First-principles data

With MS2, we obtain for an atomically thin sheet of rhombohedral diantimony trisulfide [R-3m, no. 166] (2 ML) an IP of 5.66 eV. With DFT-LDA, we obtain for an atomically thin sheet of elemental phosphorus an IP of 6.34 eV.